* TiN(111) with a complete NH monolayer at the would-be N positions, surface N atom (bonded to 3 Ti, and to Ga of the adsorbate; level with the adsorbate-free surface's top heavy atom) beside the adsorbed product of the step N-H* + GaMe3 → N-GaMe2* + CH4, θ = 1.08 nm⁻²: r²SCAN+rVV10 (remark: an idealized termination; the product may have lower forms) d_min(N–Ti) 1.95 Å, largest bond length d(N–Ti) 2.04 Å, surface–adsorbate N–Ga bond length 1.95 Å